Crystal; System; Functional; Remark; Height of the crossing point above the initial-state minimum in the configuration coordinate diagram, electron capture at q = +1 [eV]
4H-SiC; C–vacancy complex (C_{Si}–Va_{Si}), Si(h)–Si(h) pair, M = 1 μB (q = +1), M = 0 μB (q = 0); DD-r²SCAN; "the same atoms are lower as another defect; may be a broken-symmetry spin state; the spin is unsure; from an extrapolated curve; such barriers missed their lab check, and real ones can be far lower"; 0.70